DFT results

formula, space group, case, method, remark, isotropic ¹¹⁹Sn hyperfine coupling a [MHz], axial ¹¹⁹Sn hyperfine coupling b (A∥ = a + 2b) [MHz]
rutile SnO₂, #136, "F-In pair (FO–InSn), charge +1, spin 1/2, about Cs symmetry, nucleus: Sn with 6 O at 2.05 to 2.08 Å, 4.87 Å from the atom with the most spin, mean of 2 alike", HSE06, the isotropic part lacks core polarization, 13.8, -0.79